At the LAK level, TaReSi (P6̄2m) (r2SCAN structure) shows a ballistic-limit conductance per cross-sectional area, current crossing the (0001) plane of 0.515 ×10¹⁵ S/m², a ballistic-limit conductance per cross-sectional area, current crossing the (101̄0) plane of 0.357 ×10¹⁵ S/m², a ballistic-limit conductance per cross-sectional area, current crossing the (112̄0) plane of 0.361 ×10¹⁵ S/m² and a ballistic-limit conductance per cross-sectional area, current crossing the (101̄1) plane of 0.508 ×10¹⁵ S/m². At the r2SCAN+rVV10 level, one W atom on free-standing pristine monolayer h-BN, at 4% biaxial tension (at the transition state for passing through) shows a deformation energy of the sheet of 11.18 eV. According to HSE06 on r2SCAN geometries, an O atom (bonded to 3 In and 1 Zn; 2.91 Å from the defect) at an O vacancy holding one H (charge -1; as H on metal; the missing O was bonded to 3 In and 1 Ga; nearest metals Zn at 1.4 Å, In at 1.8 Å, In at 2.3 Å, Ga at 3.0 Å and Ga at 3.5 Å) in amorphous InGaZnO₄ with a low mass density of 5.53 g cm⁻³ (remark: such values missed their lab check; a learned potential made the glass; metals trap two of the electrons, and in HSE06 such forms are almost never as stable as charge +1; includes a lasting rearrangement of the glass) has a ¹⁷O quadrupolar coupling constant C_Q of 3.76 MHz. According to r2SCAN+rVV10//rev-vdW-DF2, the reaction CH3CH2CH2* → CH3CH2CH* + H* on Rh(111) (remark: not checked against measurements; the slab's lower magnetic state isn't used) has a reaction energy at infinite separation of the adsorbed species of -0.45 eV. According to B2GP-PLYP-D3(BJ)//ωB97X-D3(BJ), gaseous CoCp(CO)(NH3) (name: ammine(carbonyl)(cyclopentadienyl)cobalt) (remark: not checked against measurements; spin-contaminated) has a VDE (anion optimizes to a loose complex of fragments) of 1.10 eV. According to optB88-vdW//rev-vdW-DF2, the surface reaction NbBr₅* + H* → NbBr₄* + HBr* on the Si-terminated NbSi₂(101̄2) surface (remark: the same calculation in rev-vdW-DF2 missed its lab check; a lower path, on which other bonds change too, may exist; probably too high; only an estimate, as no saddle converged; further bonds break past the saddle) has a reaction barrier referenced to the separately adsorbed reactants of 1.55 eV. At the HSE06 hybrid DFT level, H at an interstitial site (Hᵢ) in diamond cubic Si (Fd3̄m) (charge 0, spin 1/2, about D3d symmetry, nucleus: Si with 4 Si at 2.35 to 2.36 Å, 5.69 Å from the atom with the most spin, mean of 6 alike) (remark: this charge is never the stable one; probably depends on the cell's size) shows a N↑ − N↓ in the atom's Voronoi cell of 0.012 electrons, a PAW-sphere s spin population of the atom of 0.003 electrons and a site-projected net spin of p character (PAW sphere) of 0.003 electrons. According to DD-PBE0 + transition-state theory with r2SCAN prefactors, H_i defect in amorphous In-Ga oxide, cation ratio In:Ga = 2:1 (180-atom sample no. 1) (remark: a learned potential made the glass; the activation energy is too high, to judge by measurements) has an Arrhenius Ea of defect diffusivity D, charge +1, 100–400 °C of 1.24 eV and an Arrhenius pre-exponential of the diffusivity as log10(D0 in cm²/s), q = +1, T = 100–400 °C of -1.6.